Formula; Symmetry; Case; Method; Remark; Result
Fe4Ga; I4/m; -; DFT-r2SCAN; doubtful: it includes the strain energy of another functional's geometry; formation energy -0.03 eV/atom
Mg7MnO8; P4/mmm; -0.5% uniaxial strain along [110]; rigid-ion Morse (force field); -; "energy relative to the unstrained cell 0.189 meV/atom; uniaxial stress, positive in tension -1.246 GPa"
CoAgAu5; R3m; -; SevenNet-0 (machine-learned potential); -; lowest optical phonon at the zone centre (negative if imaginary) 17.75 cm⁻¹
RaSr2RhO5; Immm; -; PET-MAD-S 1.6 (machine-learned potential); -; volume 15.4 Å³/atom